[LDA] GaAl6BP8 in P-42m, neutral P vacancy (next to 1 B), 32-atom cell, from the pure elements (remark: doubtful: it includes the strain energy of another functional's geometry): formation enthalpy = 3.69 eV
[r2SCAN] GaAs (gallium(III) arsenide), neutral Ga vacancy (V_Ga), 32-atom cell, As-rich (remark: doubtful: it includes the strain energy of another functional's geometry): formation enthalpy = 3.11 eV
[PET-OMat-S (machine-learned potential)] Ta2VOs in Fm-3m, neutral Os vacancy, 32-atom cell, from the pure elements: formation enthalpy = 4.25 eV
[PET-MAD-S 1.6 (machine-learned potential)] FeSi-type AuBe, neutral Be vacancy (V_Be), 32-atom cell, Be-rich: formation enthalpy = 0.77 eV
[PBEsol+D3(BJ)] Cd5S3Se2 in Cm, neutral Cd-on-Se antisite (site 1 of 2), 30-atom cell, from the pure elements (remark: doubtful: it includes the strain energy of another functional's geometry): formation enthalpy = 3.92 eV
[PET-OMat-S (machine-learned potential)] Sn3SiGe4 in Cm, neutral Sn-on-Si antisite, 32-atom cell, from the pure elements: formation enthalpy = 0.01 eV
[LDA] InAlPAs in R3m, neutral As self-interstitial (As_i), 32-atom cell, from the pure elements (remark: doubtful: it includes the strain energy of another functional's geometry): formation enthalpy = 2.73 eV
[SevenNet-l3i5+D3(BJ) (machine-learned potential)] Ga6AlAs7 in Cm, neutral Ga vacancy (V_Ga) (site 2 of 6), 42-atom cell, from the pure elements: formation enthalpy = 2.32 eV
[PET-OMat-S (machine-learned potential)] ZrTiN2 in R-3m, neutral N vacancy, 28-atom cell, from the pure elements: formation enthalpy = 2.89 eV
[PBEsol+D3(BJ)] In3GaSe3S in P3m1, neutral In vacancy (V_In) (next to 1 In and 3 Se), 32-atom cell, from the pure elements (remark: doubtful: it includes the strain energy of another functional's geometry): formation enthalpy = 3.01 eV
[PET-OMat-S+D3(BJ) (machine-learned potential)] Sr2CaF6 in P-3m1, neutral H interstitial defect (H_i), 36-atom cell, from the pure elements: formation enthalpy = 2.33 eV
[r2SCAN] Pb2ZrTiO6 (PZT 50/50) in Pm, neutral Ti self-interstitial (Ti_i), 30-atom cell, from the pure elements: formation enthalpy = 1.68 eV
[PBE] MgGeN2 in R-3m, neutral Mg vacancy, 28-atom cell, from the pure elements: formation enthalpy = 4.95 eV
[PET-OMat-S (machine-learned potential)] NbSi3C4 in R3m, neutral Nb antisite on the Si site (Nb_Si) (site 1 of 3), 32-atom cell, from the pure elements: formation enthalpy = 1.57 eV
[PBEsol] Al3GaO6 in Cm, neutral O vacancy (site 2 of 6), 30-atom cell, from the pure elements: formation enthalpy = 5.88 eV
[PBE+D3(BJ)] TaWSe4 in P-6m2, neutral Se vacancy (next to 3 Ta), 24-atom cell, from the pure elements: formation enthalpy = 2.93 eV
[PBEsol] Al2S3 (aluminium sulfide) in R-3c, neutral Al vacancy (V_Al), 40-atom cell, S-rich: formation enthalpy = 3.28 eV
[r2SCAN] Ba2PbTiO6 in Fm-3m, neutral O vacancy (V_O), 30-atom cell, from the pure elements (remark: doubtful: it includes the strain energy of another functional's geometry): formation enthalpy = 2.66 eV
[PET-OMat-S+D3(BJ) (machine-learned potential)] ordered Ga0.5Al0.5P in P3m1, neutral Ga self-interstitial (Ga_i), 36-atom cell, from the pure elements: formation enthalpy = 2.13 eV
[PBEsol+D3(BJ)] InAl2Sb3 in Cm, neutral In vacancy (V_In), 30-atom cell, from the pure elements (remark: doubtful: it includes the strain energy of another functional's geometry): formation enthalpy = 2.76 eV
[revPBE] AlTaO4 (aluminium tantalate) in Pbcn, neutral Ta antisite on the Al site (Ta_Al), 48-atom cell, from the pure elements (remark: doubtful: it includes the strain energy of another functional's geometry): formation enthalpy = 3.74 eV
[PBE+D3(BJ)] TaMoSSe3 in P3m1, neutral S-on-Se antisite (site 1 of 3), 24-atom cell, from the pure elements: formation enthalpy = -0.65 eV
[PET-OMat-S (machine-learned potential)] Rh2P (dirhodium phosphide) in Fm-3m, neutral P antisite on the Rh site (P_Rh), 24-atom cell, Rh-rich: formation enthalpy = 4.73 eV
[MACE-MPA-0 (machine-learned potential)] SnSi3 in P-4m2, neutral Sn-on-Si antisite (next to 4 Si), 32-atom cell, Si-rich: formation enthalpy = -0.29 eV